First-principles data

compound, symmetry, functional, elastic constant C44 [GPa], Poisson's ratio (Hill), longitudinal sound speed in the polycrystalline material [km/s], polycrystalline transverse sound velocity [km/s], Debye temperature from elastic constants [K]
Zn4HgS5, "I-4m2, #119", PET-MAD-S 1.6+D3(BJ) (machine-learned potential), 32.95, 0.339, 4.633, 2.286, 279.5